Simulation summary

Task: estimate the RPBE ΔSCF on r2SCAN+rVV10 geometries result for a Cl atom (bonded to Al of the surface; one of 4 alike) of intact adsorbed SnCl4 on bare NiAl(110) (coverage 1.08 per nm²) (remark: its lab check passed, but had no case like this; partly dissociated, with a bond stretched by over 18%; at best metastable, as a reacted form is lower).
Answer: chlorine 2p3/2 electron binding energy below the Fermi level after calibration against a single experimental peak 198.13 eV

Task: estimate the rev-vdW-DF2 result for the band of the rock of SiH2 bonded to C and Si (mixed with the motion of the slab's own bonds; one mode per cell) at the reacting site after the step SiH3CH3(g) → SiH2CH3* + H* (at an adatom and the nearest rest atom (bare Si and bare Si)) on clean Si(111)-2×2 with adatoms (1.5 nm² surface cell) (remark: the product may have lower forms).
Answer: vibrational frequency in the harmonic approximation 429 cm^-1

Q: What does ωB97M-V//ωB97X-D3(BJ) give for the gas-phase ion-pair formation e⁻ + SbCl2(NHMe) → SbCl2⁻ + NHMe⁺ (rearranged) + e⁻ (remark: not checked against measurements; a ground state's spin is unsure)?
A: The 0 K thermochemical threshold energy is 6.67 eV.

Q: What does HSE06 (partly with r2SCAN force constants) + T-matrix and Boltzmann transport give for an O(N) center in wurtzite GaN (P63mc, #186) (N_defect = 1e20 cm^-3, charge state +1, free-carrier scattering omitted) (remark: the same calculation in r2SCAN missed its lab check on dopants that give free carriers; the defect's scattering is probably a little low)?
A: The mean defect-induced phonon scattering rate at 1 THz is 0.0045 ns⁻¹, the mean defect-induced phonon scattering rate at 1.5 THz is 0.026 ns⁻¹, the mean defect-induced phonon scattering rate at 2 THz is 0.098 ns⁻¹, the mean defect-induced phonon scattering rate at 3 THz is 0.87 ns⁻¹, the mean defect-induced phonon scattering rate at 4 THz is 9.4 ns⁻¹ and the mean defect-induced phonon scattering rate at 6 THz is 20 ns⁻¹.

Task: estimate the optB88-vdW//r2SCAN+rVV10 result for the reaction MoOF4 → MoOF3* + F* at a full inhibitor layer of acetic acid (bound by AcOH + NH2* → C2H3O2* + NH3; 4.3 per nm²), less one molecule per cell, on amorphous Si3N4 surface with 4.3 NH2 nm⁻² and 4.3 NH nm⁻² (surface cell area 1.16 nm²) (remark: not checked against measurements; its edge-sharing tetrahedra may be unusually reactive; one patch of a glass that a learned potential made; other bonds change too; the slab has a lower form).
Answer: adsorbed-product state energy with respect to the isolated reactants -1.57 eV

Task: estimate the GGA-PBEsol result for the [1-11] step on the (110) surface of W (Im-3m, #229) (one atomic layer in height, derived from (4 3 -1) without reconstruction, steps separated by terraces of width 9.0 Å).
Answer: relaxation-induced lowering of the step energy E_step per repeat unit along the edge 206 meV, additional missing neighbours per period along the step compared with the terraces (within 3.28 Å) 2, repeat distance along the step 2.73 Å and height difference between adjacent terraces 2.23 Å

Q: What does LAK + Boltzmann transport with a constant mean free path give for Rh3Te4 (C2/m, #12) (r2SCAN-relaxed structure, b < c < a) (remark: the same calculation in r2SCAN missed its lab check; a component's sign depends on the scattering that is assumed)?
A: The ordinary Hall effect (OHE) coefficient averaged over orientations at 295 K (weak field, negative for electrons) is 3.43 ×10⁻¹⁰ m³/C.

Q: What does GGA-PBEsol give for tetragonal (P42/nmc) Hf0.5Zr0.5O2 with Lu on 6.25% of the cation sites and Ta on 6.25% of the cation sites (stress-free, one quasi-random Hf14Zr14Lu2Ta2O64 cell) (remark: not checked against measurements)?
A: The average ion-clamped dielectric constant ε_∞ is 5.37.

Task: estimate the rev-vdW-DF2 result for COH_ads on molybdenum (110) (remark: this method missed its lab check).
Answer: ΔE_form with CH4, H2O and H2 gases as the energy reference 0.91 eV

Task: estimate the r²SCAN result for an In atom (bonded to 5 O; to 6 O without the defect; 2.41 Å from the defect) at an O vacancy (charge +2; the missing O was bonded to 4 In; nearest metals In at 2.2 Å, In at 2.4 Å, In at 2.4 Å, In at 2.7 Å and In at 4.0 Å) in amorphous In2O3 (a-In2O3) (remark: such values missed their lab check, which had only other elements; a learned potential made the glass; the sign means little, as η is near 1).
Answer: ¹¹⁵In C_Q -197 MHz and quadrupolar asymmetry parameter η_Q 0.91

Task: estimate the rev-vdW-DF2 on r2SCAN+rVV10 geometries result for one Bi atom on free-standing monolayer 1H-WS2 with one W vacancy (remark: the same calculation in r2SCAN+rVV10 missed its lab check).
Answer: E_bind at the most favourable binding site, free-atom reference, positive when bound 3.02 eV, E_TS (through-sheet penetration, free atom = 0) -0.98 eV, energy at the most stable site relative to an adatom on the pristine sheet -2.70 eV and E_TS for penetration vs. adatom on the pristine sheet -0.65 eV

Task: estimate the r²SCAN result for P at the Σ3 (112)[1-10] symmetric tilt grain boundary in fcc Ir (one solute atom per 0.72 nm²) (remark: only its sign was checked against measurements).
Answer: Rice-Wang change in work of separation per solute atom, solute left in its as-cleaved position (negative if embrittling) -2.58 eV and solute-induced change in work of separation, without solute migration to a more stable surface site -0.57 J/m²

Q: What does GGA-PBEsol give for interstitial O at the asymmetric 53° grain boundary (12 -10 -2 3)/(-4 -6 10 13) in hcp Ru (ML-potential energy ranking 2 of 161 (1 = lowest energy), solute loading 0.77 atoms per nm²) (remark: not checked against measurements)?
A: The segregation energy relative to the most stable bulk Ru site (negative = bound) is -2.64 eV.

Task: estimate the RPBE on r2SCAN+rVV10 geometries result for (0001)-oriented wurtzite Al0.67Sc0.33N between short-circuited titanium-terminated TiN(111) electrodes (8 cation planes thick, ordered alloy with zigzag chains of the rarer cation, rock-salt TiN strained to fit the film, single domain, with 1/3 N added for each outermost cation at its top interface, polarized toward the top interface) (remark: not checked against measurements; the electrode is strained by up to 5.6%; includes any change in the interface's reconstruction).
Answer: energy relative to the stoichiometric interface (N2 reference at 0 K, uncorrected) -1.67 eV per N added

Q: What does r2SCAN+rVV10 give for a surface Hf atom (bonded to 6 O, and to O of the adsorbate; 1.0 Å below the adsorbate-free surface's top heavy atom) beside reacted acetylacetone (enol) (split into C5H7O2 (on Hf) and H (on O)) on hydroxylated monoclinic HfO2 (001) facet with 7.6 μ-OH groups per nm² (adsorbate coverage of 0.95 per nm²) (remark: other products may be lower)?
A: The shortest Hf–O bond is 2.05 Å, the longest Hf–O bond is 2.28 Å and the surface–adsorbate Hf–O bond length is 2.11 Å.

Task: estimate the ωB97M-V without VV10//ωB97X-D3(BJ) result for gaseous Mo(EtCp)(CO)2(NO) (name: dicarbonyl(ethylcyclopentadienyl)(nitrosyl)molybdenum) (remark: not checked against measurements).
Answer: static isotropic electronic polarizability α_iso 24.0 Å³